DFT results

* 4H-SiC (P63mc) with Mn on 6.25% of the Si sites (3.0×10²¹ cm⁻³), periodic array of neutral dopants, site beside 4 C (quasi-cubic), at the undoped r2SCAN lattice, site symmetry 3m, no spin-orbit coupling: HSE06 on r2SCAN geometries (remark: not checked against measurements; another form is close in energy, and other methods may prefer it) computed mean energy of the lowest majority-spin Mn d level in the gap (above the valence band edge) 1.14 eV, computed bottom of the lowest majority-spin Mn d level in the gap (above the valence band edge) 0.87 eV, computed top of the lowest majority-spin Mn d level in the gap (above the valence band edge) 1.66 eV, filling of the lowest majority-spin Mn d level in the gap 85 %, share on Mn of the lowest majority-spin Mn d level in the gap 47 %